Task: estimate the r2SCAN+D3(BJ) result for trigonal selenium disulfide (SeS2) in P-3m1.
Answer: energy relative to the R-3m structure -2.97 meV/atom

Q: What does PET-MAD-S 1.6 (machine-learned potential) give for rhombohedral F8InNa5 in R-3m (initialized in the C2/m phase)?
A: The energy relative to the R-3m structure is 0.00 meV/atom.

Q: What does LDA give for MgCdCl2 in P63/mmc (remark: doubtful: it includes the strain energy of another functional's geometry)?
A: The energy relative to the R-3m structure is 0.17 meV/atom.